First-principles data

gas-phase reaction W(CO)5(CNMe) → W(CO)4(CNMe) + CO, CNMe: methyl isocyanide
functional: ωB97M(2)//PBE0-D3(BJ)
remark: this method missed its lab check
ΔH_diss(298 K) of the bond: 193.2 kJ mol⁻¹

Ge, Ga on a lattice site, -1 charge state, 1 × 10²⁰ defects per cm³, at 300 K within the relaxation time approximation, excluding scattering by free carriers
functional: HSE06 (partly with r²SCAN force constants) + T-matrix and Boltzmann transport
remark: the same calculation in r2SCAN missed its lab check on dopants that give free carriers
phonon frequency at 50% thermal conductivity accumulation: 1.5 THz
phonon mean free path ℓ at which the normalised accumulated κ is 50%: 470 nm